## Sc5Ni4Ge4Si2 (Immm)
r²SCAN results
unscreened free-electron (Drude) plasma energy: 2.08 eV
lowest principal unscreened plasma frequency: 1.51 eV
lowest bulk plasmon energy: 17.02 eV
total solar absorptance of an opaque surface: 49 %
visible light transmittance of a 10 nm film: 24 %
hyperbolic spectral bandwidth Δ(ħω): 0.00 eV

## Na2LiAsSe4 (I-4)
r2SCAN+SOC results
depth of the split-off band below the valence-band maximum: 0.22 eV
valence-band spin splitting: 0.00 meV
spin-splitting coefficient αVB: 0.07 eV Å
conduction band spin-splitting energy: 0.00 meV